Formula & Symmetry & Case & Method & Remark & Result \\
\hline
surface reaction RuO(ads) → Ru(ads) + O(ads) on Ru(0001) & - & - & harmonic transition-state theory on rev-vdW-DF2 & this method missed its lab check on barriers & log10 of the forward rate constant in s⁻¹ (200 °C) 8.8; log10 of the forward rate constant in s⁻¹ (300 °C) 9.4; log10 of the forward rate constant in s⁻¹ (400 °C) 9.8; log10 of the backward rate constant in s⁻¹ (300 °C, per site at unit coverages) 5.7 \\
lone F ad-atom on Cu(100) & - & - & RPBE & not checked against measurements & adsorption energy from the free atom (negative if bound) -3.769 eV \\
amorphous oxide of In and Ga in the atomic ratio 1:5 & - & O atom (bonded to 1 In and 2 Ga at 1.82 to 2.20 Å), undefected host, quenched structure no. 2 & r2SCAN & such values missed their lab check; a learned potential made the glass & quadrupole coupling C_Q of ¹⁷O 6.33 MHz; field-gradient asymmetry η 0.20 \\
isolated neutral Ge–Mo atom pair & - & lowest unrestricted SCF solution located & scalar-relativistic r2SCAN & - & net number of unpaired spins (0.3 Å apart) 2; net number of unpaired spins (0.35 Å apart) 2; net number of unpaired spins (0.4 Å apart) 2; net number of unpaired spins (0.45 Å apart) 2; net number of unpaired spins (0.5 Å apart) 0.00; net number of unpaired spins (0.6 Å apart) 0.00 \\
rutile germania & - & substitutional Cl on the O site & r2SCAN with HSE06 band edges + a hydrogenic model with r2SCAN's band mass & the host's gap may be too narrow; this method missed its lab check & transition level above valence band (+1/0) 3.73 eV; transition level below conduction band (+1/0) 0.02 eV \\
B-tantala & - & substitutional Si on the O site, Wyckoff site 4e with 2 Ta neighbors at an average distance of 1.91 Å, under the growth conditions most favorable to the defect, Δμ_Si = -0.85 eV and Δμ_O = -4.1 eV relative to the elemental phases & r2SCAN with HSE06 band edges & not checked against measurements & formation energy with Fermi level at valence band top (charge +3) -7.68 eV \\
a vacancy of O at the 180° domain wall on (110) in polar orthorhombic (Pca21) HfO2 & - & with the tetragonal pattern reversed and the polar layers in register, charge +2, defect at (0.25, 0.75, 0.25) of the non-polar parent's cell, 3-fold O site, one defect per 73 Å² of wall, wall moving with oxygen crossing the cation plane & LDA on r2SCAN+rVV10 geometries & not checked against measurements; depends on the cell's width; uncorrected for its images' field, which can attract the wall & barrier for the wall to step through the defect (easier direction) 0.280 eV; barrier for the wall to step through the defect (harder direction) 1.185 eV; highest overall climb for the wall to pass the defect (easier direction) 1.126 eV; highest overall climb for the wall to pass the defect (harder direction) 1.185 eV \\
ligand redistribution Nb(CH3)3Cl2(g) + Si2H6(g) → NbH(CH3)3Cl(g) + SiH3SiH2Cl(g) & - & - & ωB97X-D3(BJ) & - & Nb-Cl distance (reacting bond in the first reactant) 2.32 Å; Nb-Cl Mayer bond order (reacting bond in the first reactant) 1.15; Hirshfeld charge on the Nb in the first reactant 0.79 e; Si-H distance (reacting bond in the second reactant) 1.49 Å; Si-H Mayer bond order (reacting bond in the second reactant) 0.95; Hirshfeld charge on the Si at the reaction site in the second reactant 0.2 e \\
monolayer MoS2 with 0.7 S atoms per nm² each replaced by 2 O & - & reaction S(surface) + 2 H2O(g) → 2 O(surface) + H2S(g) + H2(g), periodic surface cell, 1.40 nm² in area & HSE06//r2SCAN+rVV10 & not checked against measurements & mean reaction energy (from zero up to this coverage) 3.67 eV \\
cubic GaSb (gallium antimonide) & F-43m & O_Sb at the (111) CTB, rotational twin, defect charge q = +1 & PBEsol on r2SCAN geometries & not checked against measurements & segregation energy (on the site nearest the fault plane, negative if bound, from the side of the polar fault on which the guest's energy is lower) -0.070 eV \\
bcc W(100) under a thin melt-quenched Ta layer & - & areal atomic density of layer 30 nm⁻², 2 samples averaged, 161 Å² periodic surface cell & PBEsol with spin–orbit coupling + Boltzmann transport & the same calculation in r2SCAN missed its lab check; a learned potential made the layer; the bare face reconstructs in this cell; so thin a layer can crystallize, which makes the result depend on the cell; the samples are probably one ordered structure & diffuseness 1 - p of electron scattering (share of drift momentum lost, 0 if specular) 0.576; added resistivity times thickness per surface of a thick film 11.64 μΩ cm nm \\
thermal ALD of TiSi2 on Si-terminated C54-TiSi2(111) from Ti(N(CH3)2)3Cp, then SiH4, then H2 & - & doses: 10 Pa for 2 s then 100 Pa for 10 s then 100 Pa for 10 s, with 5 s purges & a mean-field microkinetic model on r2SCAN+rVV10//rev-vdW-DF2 (worse than guessing on published processes) & this model missed its lab check; the model has no sink for the precursor's carbon, so any that stays limits growth; saturation is unsure, as dense layers rebuild the surface; no growth of TiSi2, with solid SiC favoured; that may be false, as this functional puts deposition too far uphill; not yet steady & net Si growth per cycle (400 °C) 0.0073 atoms/nm²; net Ti growth per cycle (400 °C) 0.00 atoms/nm² \\